Computed values

| compound | case | functional | remark | result |
|---|---|---|---|---|
| transition state of the gas-phase reaction RuO4 + Si(OOH)(OSiH3)3 → RuO3(OOSi(OSiH3)3)(OH) | singlet path; second reactant: a molecular model of a hydroperoxide; surface modeled: silica | ωB97X-D3(BJ) | - | H-O distance (breaking bond) 1.35 Å; H-O Mayer bond order (breaking bond) 0.30; Ru-O distance (forming bond) 2.27 Å; Ru-O Mayer bond order (forming bond) 0.47; H-O distance (forming bond) 1.11 Å; H-O Mayer bond order (forming bond) 0.65 |
| polar orthorhombic (Pca21) HfO2 with Sr on 3.12% of the cation sites and compensating vacancies on 1.56% of the O sites | cell relaxed to zero stress, single Hf31SrO63 SQS, lowest-energy polarization inversion path found with no imposed uniformity, 32 f.u. | r²SCAN+rVV10 | - | volume per cation site (at the transition state) 33.10 Å³; calculated band gap (at the transition state) 4.32 eV |
| the reaction COH* → CO* + H* on Ni(111) | - | harmonic transition-state theory on rev-vdW-DF2 | this method missed its lab check on barriers | log10 of the forward rate constant in s⁻¹ (200 °C) 4.2; log10 of the forward rate constant in s⁻¹ (300 °C) 5.7; log10 of the forward rate constant in s⁻¹ (400 °C) 6.8; log10 of the backward rate constant in s⁻¹ (300 °C, per site at unit coverages) -3.8 |
| Si(100)-(2×1), with one OH and one H on each dimer, and every OH on the same side of the row | reaction Si-H* + Ru(EtCp)2 → Si-Ru(EtCp)* + EtCpH (Ru(EtCp)2 = bis(ethylcyclopentadienyl)ruthenium) at a full inhibitor layer of (dimethylamino)trimethylsilane (bound by SiMe3(NMe2) + H* → SiC3H9* + C2H7N; 3.4 per nm²), less one molecule per cell,, 1.18 nm² cell | HSE06-D3(BJ)//r²SCAN+rVV10 | not checked against measurements | transition-state energy (relative to the separated reactants) 2.62 eV; activation barrier (from the adsorbed state) 3.63 eV; reaction energy (from the separated reactants to the adsorbed products) 1.48 eV; reaction energy (from the separated reactants to the separated products) 1.38 eV |